Relaxed structures from a DFT study of an ordered monolayer of the carboxylic acid C12H22O2 (R-COOH → RCOO* + H*, R = undec-10-enyl, H* on a surface anion) on bare rutile TiO2(110)

They can include metastable forms, forms that only their symmetry keeps from distorting, and reference structures, such as a clean host or a free molecule. Many lattices were held, and may come from another functional. Learned potentials proposed many of the starting structures, and made any amorphous part.

A slab (24 C, 48 H, 30 O and 12 Ti atoms), relaxed in rev-vdW-DF2 with the first 18 atoms held:
114
Lattice="4.7614 3.4867 0 -3.8299 5.23 0 0 0 48" pbc="T T F"
H -3.136 5.734 1
H -0.756 7.477 1
H -0.01 4.998 1.433
H 2.371 6.741 1.433
O -1.346 6.812 1.391
O 1.035 8.555 1.391
O -1.915 2.615 2.001
O 0.466 4.358 2.001
Ti 0 0 3.27
Ti 2.381 1.743 3.27
O 0.441 1.895 3.27
Ti -0.725 3.487 3.27
O 2.821 3.639 3.27
O -1.89 5.078 3.27
Ti 1.656 5.23 3.27
O 0.491 6.821 3.27
O -1.915 2.615 4.538
O 0.466 4.358 4.538
O -3.813 5.214 5.308
O -1.42 6.968 5.307
O 0.042 2.456 6.534
Ti -2.618 6.095 6.534
Ti -1.898 2.608 6.636
O 2.421 4.198 6.554
Ti 0.483 4.349 6.556
O -1.454 4.503 6.551
O 0.921 6.242 6.57
Ti -0.236 7.84 6.56
O -3.804 5.234 7.863
O -1.446 6.962 7.862
O 0.474 4.324 8.537
O -1.876 2.62 8.551
Ti -0.675 3.492 9.835
O 2.832 3.636 9.78
O 0.518 6.797 9.761
Ti -1.439 6.954 9.799
Ti 0.937 8.688 9.805
O 0.462 1.869 9.932
O -1.885 5.073 9.919
Ti 1.638 5.19 9.897
O 0.474 4.361 11.079
O 2.855 6.086 11.135
O -1.169 7.148 11.819
O 0.661 8.481 11.852
H -1.629 2.591 12.113
C 3.548 2.613 12.43
H 0.263 4.413 12.56
O -1.098 2.651 13.618
O 0.32 4.435 13.599
C 3.4 2.719 13.928
H 2.755 3.607 14.08
C -0.313 3.434 14.181
H -3.319 5.469 14.295
H -1 7.066 14.266
H 1.482 7.213 14.628
C 0.86 8.121 14.727
C 0.029 3.253 15.639
H 0.735 2.4 15.661
H 1.538 4.796 15.828
H -0.881 2.896 16.149
C 0.546 8.399 16.199
H 3.734 4.068 16.263
C 0.647 4.44 16.373
H -0.065 5.284 16.386
H -2.324 5.877 16.621
H -0.06 7.567 16.612
H -2.391 4.179 17.101
C -2.983 5.112 17.079
H 1.732 3.2 17.769
C 1.017 4.045 17.802
H 2.535 5.549 18.152
H 0.115 3.657 18.318
H -0.078 1.239 18.489
C -3.316 5.533 18.51
C 1.616 5.17 18.641
H 0.912 6.023 18.677
H -1.422 6.496 18.91
H 0.791 8.257 18.976
H -1.49 4.8 19.405
C -2.078 5.737 19.382
H 2.639 3.855 20.014
C 1.941 4.713 20.061
H -1.281 2.68 20.522
H 1.015 4.323 20.53
H 0.864 1.885 20.797
C -2.389 6.171 20.814
C 2.536 5.791 20.965
H 1.85 6.658 21.011
H -0.475 7.105 21.166
H -3.047 5.419 21.293
H -0.558 5.418 21.695
C -1.132 6.363 21.661
H 3.461 4.381 22.301
C 2.799 5.264 22.373
H 1.847 4.9 22.808
H -0.401 3.189 22.923
H 1.769 2.504 23.043
C -1.421 6.83 23.093
C -1.343 2.783 23.34
H 0.523 7.838 23.348
H -2.023 3.646 23.463
H -2.003 6.063 23.635
C -0.177 7.163 23.859
H -0.308 1.35 24.605
C -1.06 2.15 24.714
H 2.772 5.146 25.063
C 0.128 6.727 25.082
H -0.531 6.047 25.627
H 1.047 7.029 25.589
C -0.6 3.143 25.735
H -1.332 3.916 26.01
H 1.37 2.422 26.055
C 0.608 3.166 26.304
H 0.885 3.927 27.036

A slab (24 C, 48 H, 30 O and 12 Ti atoms), relaxed in rev-vdW-DF2 with the first 18 atoms held:
114
Lattice="-6.2106 3.4867 0 -4.7614 -3.4867 0 0 0 48" pbc="T T F"
H -10.278 0.504 1
H -7.898 2.247 1
H -7.152 -0.232 1.433
H -4.771 1.511 1.433
O -8.488 1.582 1.391
O -6.107 3.325 1.391
O -6.676 -0.872 2.001
O -4.296 0.872 2.001
Ti -2.381 -1.743 3.27
O -4.321 -1.591 3.27
O -9.032 -0.152 3.27
Ti -5.486 0 3.27
Ti 0 0 3.27
O -1.94 0.152 3.27
O -6.651 1.591 3.27
Ti -3.105 1.743 3.27
O -6.676 -0.872 4.538
O -4.296 0.872 4.538
O -8.565 1.734 5.312
O -6.188 3.472 5.312
O -4.723 -1.033 6.54
Ti -6.661 -0.886 6.546
O -2.338 0.709 6.536
Ti -9.757 0.865 6.543
O -8.597 -0.729 6.554
Ti -4.277 0.861 6.626
O -6.222 1.011 6.564
Ti -7.378 2.604 6.569
O -10.952 0.006 7.872
O -8.581 1.737 7.878
O -6.666 -0.914 8.521
O -4.269 0.858 8.54
Ti -2.365 -1.728 9.833
Ti -10.921 -0.015 9.812
Ti -5.537 -0.027 9.793
O -1.924 0.147 9.816
O -6.614 1.573 9.767
Ti -7.826 -1.764 9.898
O -4.28 -1.613 9.928
O -9.014 -0.153 9.915
O -6.654 -0.875 11.043
O -4.294 0.842 11.122
O -6.412 3.278 11.85
O -8.224 1.925 11.886
H -4.403 0.479 12.062
H -6.808 -0.906 12.488
C -7.302 2.599 12.469
O -6.884 -0.976 13.525
O -4.781 -0.101 13.503
C -7.288 2.615 13.99
C -5.775 -0.55 14.097
H -4.207 -2.956 14.284
H -1.886 -0.17 14.282
H -7.63 1.619 14.323
H -5.156 2.334 14.291
C -5.952 3.014 14.642
C -5.826 -0.631 15.597
H -4.071 0.576 15.83
H -6.238 -1.615 15.877
H -3.77 -1.148 15.943
H -6.584 0.1 15.932
C -4.482 -0.36 16.243
C -6.003 2.997 16.182
H -0.522 0.258 16.545
H -8.964 0.695 16.466
H -6.396 2.024 16.531
H -8.708 -1.041 16.576
C -9.41 -0.238 16.863
C -4.566 -0.273 17.758
H -2.734 0.846 17.943
H -5.249 0.547 18.042
H -2.533 -0.891 18.133
H -5.025 -1.194 18.166
C -9.481 -0.146 18.394
C -3.2 -0.051 18.395
H -7.626 0.953 18.644
H -3.945 -2.807 18.685
H -7.454 -0.788 18.824
H -5.19 2.425 18.8
C -8.12 0.057 19.07
C -3.256 0.112 19.909
H -6.161 -2.284 20.085
H -3.913 0.964 20.16
H -1.229 -0.536 20.282
H -3.744 -0.776 20.357
C -1.882 0.317 20.542
C -8.198 0.212 20.592
H -8.85 1.068 20.844
H -6.33 1.283 20.808
H -8.697 -0.673 21.03
H -6.181 -0.453 21.039
C -6.836 0.407 21.259
C -1.93 0.482 22.06
H -4.899 -1.828 22.337
H -2.587 1.33 22.32
H -6.066 3.403 22.34
H -2.419 -0.407 22.504
C -5.316 -2.791 22.691
C -6.921 0.619 22.775
H -4.88 1.473 22.761
H -7.619 1.454 22.968
H -7.38 -0.254 23.274
C -5.593 0.937 23.402
C -5.336 -2.781 24.226
H -3.552 -1.495 24.359
H -6.112 -2.06 24.552
H -0.878 -0.283 24.615
C -5.233 0.665 24.658
C -4.015 -2.379 24.814
H -4.258 0.966 25.048
H -5.897 0.138 25.349
C -9.601 0.502 25.827
H -8.644 0.869 26.206
H -10.024 -0.38 26.315

A slab (24 C, 48 H, 30 O and 12 Ti atoms), relaxed in rev-vdW-DF2 with the first 18 atoms held:
114
Lattice="4.7614 3.4867 0 -3.8299 5.23 0 0 0 48" pbc="T T F"
H -3.136 5.734 1
H -0.756 7.477 1
H -0.01 4.998 1.433
H 2.371 6.741 1.433
O -1.346 6.812 1.391
O 1.035 8.555 1.391
O -1.915 2.615 2.001
O 0.466 4.358 2.001
Ti 0 0 3.27
Ti 2.381 1.743 3.27
O 0.441 1.895 3.27
Ti -0.725 3.487 3.27
O 2.821 3.639 3.27
O -1.89 5.078 3.27
Ti 1.656 5.23 3.27
O 0.491 6.821 3.27
O -1.915 2.615 4.538
O 0.466 4.358 4.538
O -3.818 5.218 5.317
O -1.43 6.965 5.32
O 0.052 2.461 6.541
Ti -1.889 2.603 6.547
O -1.475 4.496 6.547
Ti -0.242 7.84 6.544
O 2.415 4.192 6.557
Ti -2.634 6.089 6.556
O 0.935 6.261 6.563
Ti 0.472 4.364 6.661
O -0.007 0.029 7.889
O -1.42 6.923 7.882
O -1.843 2.597 8.521
O 0.45 4.388 8.541
Ti 4.692 3.525 9.838
O 2.787 3.595 9.841
Ti 1.725 5.307 9.808
O 0.537 6.84 9.848
Ti -1.431 6.913 9.776
O 0.501 1.909 9.889
Ti -0.736 3.468 9.935
O -1.912 5.039 9.909
O -1.891 2.595 11.039
O 0.551 4.345 11.161
H 1.208 3.986 11.831
O 4.553 3.653 11.894
O -1.208 6.724 11.866
H -2.619 4.977 12.43
C 3.776 4.176 12.84
C -0.975 5.895 12.77
O 2.549 4.021 12.917
O -1.761 4.86 12.99
H 0.368 2.24 13.362
H 0.863 6.763 13.387
C 0.101 6.085 13.793
C -0.225 1.471 13.893
H 0.584 5.118 14.007
H 0.52 0.781 14.327
H -1.679 2.901 14.613
H 2.683 2.319 14.801
C -1.044 2.095 15.017
C -0.553 6.657 15.068
H 3.036 4.822 15.443
H -1.264 5.908 15.463
H 0.561 3.395 15.679
H 1.163 7.772 15.779
C -0.12 2.635 16.114
C 0.439 7.029 16.165
H 0.536 1.813 16.464
H 1.034 6.142 16.452
H -1.445 4.102 17.005
H 2.933 3.23 17.082
C -0.839 3.233 17.322
C -0.277 7.596 17.391
H -1.559 2.49 17.721
H -0.989 6.838 17.776
H 0.831 4.404 18.056
H -3.387 5.29 18.139
C 0.114 3.653 18.443
C 0.656 8.023 18.521
H 0.725 2.78 18.745
H 1.266 7.157 18.842
H 3.156 4.25 19.414
H -1.187 5.108 19.383
C 3.746 3.366 19.728
C -0.597 4.217 19.673
H -1.333 3.472 20.037
H 3.007 2.621 20.086
H 0.645 1.012 20.536
H 1.086 5.328 20.469
C 0.346 4.582 20.82
C -0.093 0.261 20.883
H 0.931 3.687 21.108
H -3.333 4.603 21.183
H 3.375 5.208 21.833
H -0.928 6.048 21.791
C 3.925 4.287 22.103
C -0.382 5.122 22.052
H 3.159 3.55 22.413
H -1.151 4.389 22.366
H 0.838 1.845 23.044
H 1.309 6.147 22.984
C 0.548 5.387 23.242
C 0.084 1.076 23.298
H 1.108 4.452 23.443
H -3.176 5.378 23.5
C -0.657 1.47 24.541
C -0.182 5.793 24.488
H -1.086 5.214 24.717
H 3.203 4.369 24.762
H 0.604 3.038 25.223
H 1.098 7.35 25.158
C 0.195 6.758 25.331
C -0.294 2.436 25.389
H -0.377 6.985 26.233
H -0.874 2.655 26.288

A slab (24 C, 50 H, 43 O and 18 Ti atoms), relaxed in rev-vdW-DF2 with the first 27 atoms held:
135
Lattice="-8.5913 1.7433 0 1.4492 -6.9734 0 0 0 48" pbc="T T F"
H -6.449 -4.726 1
H -4.068 -2.983 1
H -1.687 -1.239 1
H -3.322 -5.462 1.433
H -0.941 -3.719 1.433
O -4.658 -3.648 1.391
O -2.277 -1.905 1.391
H -7.152 -0.232 1.433
O -8.488 1.582 1.391
O -0.466 -4.358 2.001
O -6.676 -0.872 2.001
O -4.296 0.872 2.001
O -5.202 -5.382 3.27
Ti -1.656 -5.23 3.27
O -2.821 -3.639 3.27
Ti -4.761 -3.487 3.27
Ti 0.725 -3.487 3.27
O -6.701 -3.335 3.27
O -0.441 -1.895 3.27
Ti -2.381 -1.743 3.27
O -4.321 -1.591 3.27
Ti -5.486 0 3.27
Ti 0 0 3.27
O -1.94 0.152 3.27
O -0.466 -4.358 4.538
O -6.676 -0.872 4.538
O -4.296 0.872 4.538
O -7.131 -5.226 5.313
O -4.749 -3.486 5.312
O -2.37 -1.738 5.311
Ti -5.943 -4.344 6.54
O -2.396 -4.207 6.54
O -0.016 -2.458 6.532
Ti -1.182 -0.883 6.538
O -6.229 1.021 6.541
O -0.896 -6.251 6.569
Ti -0.464 -4.363 6.599
O -7.106 -2.768 6.559
Ti -3.559 -2.618 6.568
O -4.731 -1.027 6.563
Ti -6.669 -0.86 6.58
Ti -4.292 0.871 6.611
O -4.737 -3.506 7.869
O -2.36 -1.752 7.865
O -8.571 1.732 7.886
O -2.871 -6.075 8.537
O -0.467 -4.303 8.532
O -6.707 -0.84 8.536
Ti 1.438 -6.942 9.797
O -2.795 -3.626 9.813
Ti -4.766 -3.478 9.815
O -6.684 -3.291 9.842
Ti -7.861 -1.7 9.759
Ti -2.391 -1.709 9.811
O -4.347 -1.568 9.772
O -1.961 0.16 9.821
Ti -1.739 -5.227 9.9
O -5.228 -5.348 9.956
O -0.46 -1.872 9.973
Ti -5.445 0.026 9.956
O -2.842 -6.092 11.085
O -0.397 -4.433 11.146
O -6.71 -0.84 11.125
H 0.129 -5.119 11.638
O -4.513 -3.23 11.835
O -2.699 -1.871 11.835
O 1.224 -6.669 11.851
H -7.209 -0.27 11.905
C -3.658 -2.483 12.428
C 0.058 -0.345 12.928
O -7.801 0.371 12.983
H -5.445 -0.811 13.522
H 0.102 -4.898 13.591
H -3.845 -0.073 13.587
C -3.842 -2.222 13.899
C -4.488 -0.831 14.071
C 0.875 -6.838 14.217
H -1.576 -0.336 14.243
H -6.884 -3.089 14.324
H -4.482 -3.007 14.329
C 0.721 -5.327 14.397
H -2.857 -2.253 14.398
H -6.24 1.012 15.036
H -0.722 -3.081 15.12
H -0.003 -0.303 15.051
H -3.171 -5.286 15.238
C -4.739 -0.455 15.53
C 0.061 -5 15.737
C -5.331 0.951 15.664
H -0.917 -5.517 15.788
C -0.153 -3.506 15.97
H -7.768 -1.239 15.959
H -5.427 -1.19 15.989
H -3.795 -0.52 16.108
H 0.665 -5.421 16.565
H -5.679 -4.13 16.57
H -1.694 -1.297 16.707
H -4.061 -3.488 16.868
C -4.221 -5.637 17.104
C -4.8 -4.227 17.237
H -1.857 -3.739 17.279
C -0.881 -3.216 17.283
C -1.11 -1.728 17.543
H -0.136 -1.198 17.534
H -6.391 0.604 17.519
H -3.317 -5.724 17.739
H -0.313 -3.655 18.127
H -6.622 -2.324 18.106
H -2.654 0.468 18.259
H -5.01 -1.714 18.488
C -5.209 -3.866 18.666
C -5.772 -2.452 18.803
H -2.803 -1.973 18.866
C -1.831 -1.442 18.859
H -5.961 -4.597 19.023
H 0.348 -6.388 19.093
C -2.069 0.049 19.099
H -4.34 -3.983 19.341
H -7.569 -0.477 19.611
H -1.249 -1.863 19.701
H -2.21 -4.691 19.837
C -6.24 -2.126 20.23
C -6.805 -0.742 20.355
H -3.764 -0.214 20.402
C -2.801 0.333 20.418
H -7.022 -2.858 20.514
C -1.625 -5.182 20.628
H -5.407 -2.259 20.944
H -2.217 -0.067 21.267
C -6.456 0.165 21.27
H -6.91 1.158 21.297
C -1.206 -4.455 21.666
H -1.43 -3.389 21.752
H -5.7 -0.05 22.031
H -0.617 -4.901 22.474

A slab (24 C, 50 H, 43 O and 18 Ti atoms), relaxed in rev-vdW-DF2 with the first 27 atoms held:
135
Lattice="7.142 5.2301 0 -3.8299 5.23 0 0 0 48" pbc="T T F"
H -3.136 5.734 1
H -0.756 7.477 1
H 1.625 9.221 1
H -0.01 4.998 1.433
H 2.371 6.741 1.433
O -1.346 6.812 1.391
H 4.751 8.485 1.433
O 1.035 8.555 1.391
O 3.415 10.299 1.391
O -1.915 2.615 2.001
O 0.466 4.358 2.001
O 2.846 6.102 2.001
Ti 0 0 3.27
Ti 2.381 1.743 3.27
O 0.441 1.895 3.27
Ti -0.725 3.487 3.27
Ti 4.761 3.487 3.27
O 2.821 3.639 3.27
O -1.89 5.078 3.27
Ti 1.656 5.23 3.27
O 5.202 5.382 3.27
O 0.491 6.821 3.27
Ti 4.037 6.973 3.27
O 2.871 8.565 3.27
O -1.915 2.615 4.538
O 0.466 4.358 4.538
O 2.846 6.102 4.538
O -3.803 5.22 5.303
O -1.423 6.966 5.315
O 0.951 8.699 5.308
O 0.047 2.456 6.535
O 2.419 4.196 6.543
O 4.803 5.942 6.542
Ti 2.135 9.575 6.514
Ti -1.903 2.602 6.584
Ti 0.484 4.346 6.573
O -1.452 4.502 6.553
Ti -2.612 6.095 6.555
Ti 2.859 6.087 6.616
O 0.923 6.243 6.563
Ti -0.25 7.825 6.577
O 3.303 7.986 6.566
O -3.807 5.227 7.847
O 4.769 3.496 7.857
O -1.431 6.959 7.891
O -1.869 2.603 8.527
O 0.495 4.341 8.548
O 2.85 6.066 8.548
Ti -0.662 3.456 9.727
O 2.899 8.533 9.742
O 5.233 5.402 9.797
Ti 0.958 8.691 9.786
Ti 3.338 10.415 9.76
O 0.44 1.868 9.894
O 2.847 3.625 9.904
O -1.883 5.058 9.887
O 0.522 6.83 9.884
Ti 4.011 6.898 9.873
Ti -1.43 6.955 9.878
Ti 1.72 5.233 10.002
O -1.918 2.654 11.148
O 0.44 4.356 11.132
O 2.88 6.114 11.099
H -2.317 3.305 11.762
O 5.042 3.694 11.815
O -1.418 6.95 11.84
O 3.107 10.168 11.829
H -0.101 4.73 11.978
C 5.93 4.389 12.413
C -1.46 6.276 12.934
O -0.896 5.153 13.085
H 1.762 3.719 13.395
H 5.458 6.756 13.431
H 3.957 5.869 13.72
H 0.529 1.59 13.772
C 5.756 4.655 13.883
C 1.593 1.667 14.064
C 4.997 5.985 14.076
C 1.916 3.143 14.323
H 5.201 3.823 14.346
H 2.92 9.955 14.35
H 2.985 3.251 14.588
H 1.094 5.772 14.866
H -2.088 6.289 14.971
H -2.402 3.312 15.051
H -0.023 3.563 15.157
C 1.037 3.691 15.445
C 5.028 6.455 15.529
H 3.245 7.678 15.453
C 4.309 7.786 15.739
C 1.276 5.162 15.773
H 6.079 6.556 15.857
H 2.337 5.319 16.048
H 4.58 5.683 16.185
H 1.19 3.086 16.362
H 0.324 7.741 16.388
H -0.68 5.456 16.636
H -3.032 5.163 16.756
C 0.377 5.641 16.911
H 2.621 9.515 17.119
C 4.406 8.292 17.179
C 0.548 7.114 17.274
C 3.682 9.615 17.418
H -1.67 3.174 17.457
H 1.608 7.314 17.525
H 0.562 5.021 17.811
H 3.403 4.407 17.908
H 3.997 7.523 17.863
H 2.43 2.092 18.18
C -0.345 7.541 18.437
H 0.177 1.749 18.484
C 3.611 3.788 18.803
H 5.815 6.1 18.773
C -3.385 4.862 18.868
C -0.277 0.956 19.109
H 4.653 4.015 19.1
H -2.325 4.954 19.172
H -0.113 6.919 19.325
H 2.439 6.316 19.36
H 3.318 9.317 19.529
H 1.629 3.892 19.64
C 2.654 4.195 19.931
C 2.657 5.665 20.218
H 5.105 7.91 20.384
C -0.263 1.395 20.581
C -1.025 2.666 20.806
H 0.777 1.502 20.941
H 2.897 3.631 20.85
H 6.416 5.817 21.182
C 2.896 6.223 21.408
C -0.579 3.746 21.454
H -1.201 4.636 21.575
H 2.876 7.306 21.55
H 0.421 3.782 21.896
H 3.12 5.615 22.289

A slab (24 C, 50 H, 43 O and 18 Ti atoms), relaxed in rev-vdW-DF2 with the first 27 atoms held:
135
Lattice="-8.5913 1.7433 0 1.4492 -6.9734 0 0 0 48" pbc="T T F"
H -6.449 -4.726 1
H -4.068 -2.983 1
H -1.687 -1.239 1
H -3.322 -5.462 1.433
H -0.941 -3.719 1.433
O -4.658 -3.648 1.391
O -2.277 -1.905 1.391
H -7.152 -0.232 1.433
O -8.488 1.582 1.391
O -0.466 -4.358 2.001
O -6.676 -0.872 2.001
O -4.296 0.872 2.001
O -5.202 -5.382 3.27
Ti -1.656 -5.23 3.27
O -2.821 -3.639 3.27
Ti -4.761 -3.487 3.27
Ti 0.725 -3.487 3.27
O -6.701 -3.335 3.27
O -0.441 -1.895 3.27
Ti -2.381 -1.743 3.27
O -4.321 -1.591 3.27
Ti -5.486 0 3.27
Ti 0 0 3.27
O -1.94 0.152 3.27
O -0.466 -4.358 4.538
O -6.676 -0.872 4.538
O -4.296 0.872 4.538
O -4.735 -3.501 5.31
O -2.357 -1.754 5.314
O -8.571 1.732 5.315
O -0.884 -6.264 6.545
Ti -5.913 -4.369 6.519
O -7.098 -2.779 6.543
O -4.724 -1.043 6.543
Ti -1.177 -0.882 6.538
Ti -0.446 -4.369 6.607
O -2.388 -4.213 6.57
Ti -3.544 -2.617 6.561
O -0.011 -2.471 6.559
Ti -6.663 -0.888 6.589
Ti -4.277 0.861 6.643
O -6.225 1.014 6.56
O -4.751 -3.494 7.861
O -2.362 -1.744 7.869
O -8.576 1.737 7.89
O -0.414 -4.387 8.544
O -6.674 -0.876 8.539
O -4.273 0.83 8.537
O -2.784 -3.671 9.749
Ti -7.118 -5.228 9.772
Ti -4.714 -3.531 9.778
Ti -2.343 -1.772 9.81
O -4.304 -1.601 9.84
Ti -5.493 -0.093 9.809
O -5.181 -5.383 9.895
Ti -1.557 -5.207 9.878
O -6.648 -3.343 9.914
O -0.432 -1.89 9.93
O -1.946 0.116 9.905
Ti -7.848 -1.782 10
O -0.474 -4.362 11.094
O -6.65 -0.851 11.105
O -2.871 -6.069 11.167
H -3.363 -5.437 11.733
O 1.417 -6.889 11.868
O -4.379 -3.427 11.859
O -2.62 -1.991 11.864
H -7.295 -0.201 12.243
C -3.544 -2.65 12.451
C -8.469 1.244 12.958
O -7.733 0.174 13.128
H 0.39 -5.011 13.427
H -5.458 -1.178 13.627
H -3.929 -0.295 13.629
C -3.721 -2.432 13.934
C -4.482 -1.105 14.14
H -1.613 -0.415 14.097
C -0.584 -0.014 14.188
C 0.79 -5.467 14.349
H -4.29 -3.273 14.361
H -2.73 -2.387 14.418
H -6.784 -3.313 14.495
H -0.492 -3.068 15.018
H -0.13 -0.491 15.069
H -6.41 0.509 15.222
H -3.427 -5.589 15.255
H -1.116 -5.507 15.353
C -0.094 -5.129 15.55
C -4.7 -0.744 15.609
C -5.45 0.583 15.764
C -0.172 -3.646 15.905
H -5.273 -1.549 16.109
H -3.725 -0.688 16.133
H -7.754 -1.528 16.163
H 0.267 -5.687 16.438
H -1.484 -1.302 16.687
H -5.988 -4.757 16.764
H -2.144 -3.737 16.788
H -4.471 -3.855 16.859
C -1.128 -3.399 17.074
C -5.711 0.99 17.214
C -5.044 -4.673 17.338
C -1.195 -1.946 17.539
H -6.269 0.184 17.731
H -3.299 -5.888 17.754
H -0.828 -4.039 17.927
H -0.186 -1.61 17.85
H -7.115 -3.089 18.329
H -2.518 0.371 18.26
H -3.192 -2.059 18.362
H -5.615 -2.159 18.457
C -2.186 -1.722 18.681
C -5.37 -4.291 18.782
C -6.176 -2.999 18.911
C -2.262 -0.264 19.13
H -5.929 -5.121 19.255
H -4.432 -4.197 19.363
H -1.911 -2.358 19.546
H -1.265 0.073 19.472
H -2.232 -4.871 19.821
H 0.288 -3.174 19.937
H -4.279 -0.38 19.889
C -3.291 -0.027 20.245
C -6.517 -2.651 20.368
C -7.357 -1.417 20.495
C -1.943 -5.557 20.63
H -7.07 -3.504 20.808
H -5.587 -2.539 20.956
H -3.032 -0.637 21.131
C -7.049 -0.338 21.22
H -7.715 0.527 21.274
C -1.689 -5.055 21.841
H -6.119 -0.276 21.794
H -1.761 -3.984 22.047
H -1.393 -5.699 22.674

A slab (12 C, 26 H, 28 O and 12 Ti atoms), relaxed in rev-vdW-DF2 with the first 18 atoms held:
78
Lattice="4.7614 3.4867 0 -3.8299 5.23 0 0 0 48" pbc="T T F"
H -3.136 5.734 1
H -0.756 7.477 1
H -0.01 4.998 1.433
H 2.371 6.741 1.433
O -1.346 6.812 1.391
O 1.035 8.555 1.391
O -1.915 2.615 2.001
O 0.466 4.358 2.001
Ti 0 0 3.27
Ti 2.381 1.743 3.27
O 0.441 1.895 3.27
Ti -0.725 3.487 3.27
O 2.821 3.639 3.27
O -1.89 5.078 3.27
Ti 1.656 5.23 3.27
O 0.491 6.821 3.27
O -1.915 2.615 4.538
O 0.466 4.358 4.538
O -3.822 5.226 5.313
O -1.425 6.977 5.313
Ti -1.904 2.618 6.547
O -1.466 4.507 6.535
Ti -2.62 6.103 6.534
O 0.033 2.455 6.555
O 2.425 4.207 6.58
O 0.921 6.255 6.565
Ti -0.241 7.847 6.551
Ti 0.473 4.355 6.682
O -3.786 5.219 7.874
O -1.447 6.962 7.87
O -1.894 2.664 8.543
O 0.428 4.367 8.556
O 2.829 3.673 9.728
Ti -0.004 0.052 9.79
Ti 2.403 1.772 9.79
Ti 1.7 5.298 9.839
O 0.482 6.809 9.831
O 0.454 1.903 9.925
Ti -0.801 3.482 9.944
O -1.873 5.117 9.985
O 2.835 6.078 11.073
O 0.532 4.317 11.197
O 4.482 3.341 11.806
H 1.004 3.663 11.759
O 2.555 2.15 11.855
C 3.517 2.786 12.425
H -2.533 3.544 13.558
C 3.467 2.934 13.924
H 0.485 0.652 14.043
H 2.731 3.742 14.118
H -0.804 7.244 14.34
C -2.773 3.871 14.588
C 0.977 8.504 14.569
H -0.114 2.747 14.713
H -0.982 5.073 14.729
H 1.54 6.485 15.106
C -1.502 4.298 15.326
C -0.526 3.171 15.648
H 4.621 3.595 15.609
H 1.219 4.392 16.038
H -1.076 2.344 16.14
H 1.925 1.958 16.169
H -1.797 4.784 16.275
C 0.611 3.629 16.564
C 1.52 2.499 17.043
H 3.247 3.764 17.396
H 0.18 4.143 17.444
H 0.208 6.602 17.37
H 0.92 1.755 17.603
C 2.678 2.973 17.921
H -2.231 3.124 18.107
C -0.204 7.054 18.29
H 2.282 3.443 18.842
H -0.807 6.263 18.781
C -2.554 3.679 18.993
C 0.918 7.45 19.201
H -1.777 3.975 19.702
H 0.631 8.003 20.105

A slab (12 C, 26 H, 28 O and 12 Ti atoms), relaxed in rev-vdW-DF2 with the first 18 atoms held:
78
Lattice="-6.2106 3.4867 0 -4.7614 -3.4867 0 0 0 48" pbc="T T F"
H -10.278 0.504 1
H -7.898 2.247 1
H -7.152 -0.232 1.433
H -4.771 1.511 1.433
O -8.488 1.582 1.391
O -6.107 3.325 1.391
O -6.676 -0.872 2.001
O -4.296 0.872 2.001
Ti -2.381 -1.743 3.27
O -4.321 -1.591 3.27
O -9.032 -0.152 3.27
Ti -5.486 0 3.27
Ti 0 0 3.27
O -1.94 0.152 3.27
O -6.651 1.591 3.27
Ti -3.105 1.743 3.27
O -6.676 -0.872 4.538
O -4.296 0.872 4.538
O -10.957 -0.006 5.314
O -8.568 1.737 5.314
Ti -9.761 0.874 6.537
Ti -4.275 0.869 6.542
O -4.719 -1.03 6.557
O -8.608 -0.732 6.558
O -2.344 0.708 6.562
O -6.218 1.023 6.56
Ti -7.375 2.609 6.553
Ti -6.661 -0.874 6.683
O -10.948 -0.005 7.873
O -8.582 1.729 7.875
O -4.285 0.863 8.543
O -6.672 -0.858 8.557
Ti -4.77 -3.459 9.791
O -1.938 0.165 9.773
O -6.64 1.571 9.826
Ti -8.575 1.727 9.799
O -4.307 -1.611 9.932
O -9.017 -0.141 9.941
Ti -5.439 0.066 9.883
Ti -3.155 1.694 9.898
O -4.278 0.858 11.077
O -6.63 -0.917 11.2
H -6.141 -1.515 11.804
O -0.318 -0.13 11.827
O -8.303 1.94 11.849
C -7.379 2.597 12.426
H -8.381 -0.208 13.563
C -7.225 2.513 13.921
H -6.193 2.157 14.092
H -1.025 0.07 14.29
H -3.044 -1.558 14.368
H -6.971 -0.115 14.635
C -8.047 0.14 14.558
H -4.36 1.019 14.657
C -8.23 1.657 14.678
H -9.877 -0.234 15.635
C -4.021 1.392 15.644
C -8.824 -0.568 15.671
H -2.972 1.05 15.746
H -8.146 1.925 15.747
H -5.147 -1.162 15.83
H -5.925 1.097 16.638
H -8.442 -0.216 16.65
C -4.814 -0.754 16.806
C -4.872 0.771 16.757
H -3.764 -1.076 16.927
H -1.151 0.255 16.86
H -4.544 1.183 17.732
H -6.702 -1.046 17.837
C -5.599 -2.917 17.878
C -5.651 -1.382 17.921
H -4.557 -3.262 17.997
H -5.292 -1.029 18.906
C -1.717 -0.11 18.883
H -2.751 0.257 18.943
H -6.529 1.982 19.658
C -7.55 2.376 19.683
H -8.243 1.909 20.386
